Simulation summary

Al₂TeSeS₃ (space group Cm, #8) by SevenNet-0+D3(BJ) (machine-learned potential) → volume 24 Å³ per atom